First-principles data

1. Ca1 Ni3 O14 P4 (P2₁/c): r²SCAN+U vibrational free energy (50 K) 92 meV/atom, vibrational free energy (100 K) 91 meV/atom, vibrational free energy (200 K) 84 meV/atom, vibrational free energy (298 K) 71 meV/atom, vibrational free energy (600 K) 0.0 meV/atom, vibrational free energy (1000 K) -146 meV/atom
2. B2 Na2 O7 Y2 (P2₁/c): DFT (r2SCAN) vibrational free energy (50 K) 83 meV/atom, vibrational free energy (100 K) 82 meV/atom, vibrational free energy (200 K) 73 meV/atom, vibrational free energy (298 K) 57 meV/atom, vibrational free energy (600 K) -24 meV/atom, vibrational free energy (1000 K) -184 meV/atom
3. Ag1 F6 Ti1 (P-1): DFT (r2SCAN) vibrational free energy (50 K) 50 meV/atom, vibrational free energy (100 K) 47 meV/atom, vibrational free energy (200 K) 33 meV/atom, vibrational free energy (298 K) 10 meV/atom, vibrational free energy (600 K) -100 meV/atom, vibrational free energy (1000 K) -304 meV/atom
4. Zr2NiAs2 (P63/mmc): DFT (r2SCAN) vibrational free energy (50 K) 33 meV/atom, vibrational free energy (100 K) 30 meV/atom, vibrational free energy (200 K) 13 meV/atom, vibrational free energy (298 K) -15 meV/atom, vibrational free energy (600 K) -144 meV/atom, vibrational free energy (1000 K) -373 meV/atom